r2SCAN meta-GGA gives RhIrAl2 (P4/mmm) a CIELAB lightness L* of 72, an a* (CIELAB colour) of 2, a b* (CIELAB color) of 4 and a chroma in the CIE L*a*b* colour space of 5.

HSE06 hybrid DFT gives triclinic KCo2PdCl8 (P-1) a computed energy gap of 1.28 eV.

r2SCAN+U predicts that triclinic CoAm2(SO4)2(TeO3)2 (P-1) has an energy above hull (E_hull) of 0.0 meV/atom, a D_calc of 5.97 g/cm3 and a spin-orbit-corrected formation energy per atom of -1.983 eV per atom.

r2SCAN + spin-orbit coupling gives rhombohedral Si3H (R-3m) a spin-splitting energy ΔE (VB) of 0.00 meV, a linear spin-splitting coefficient for holes of 0.00 eV Å, a conduction-electron spin splitting of 0.00 meV and a CB spin-splitting coefficient α of 0.00 eV Å.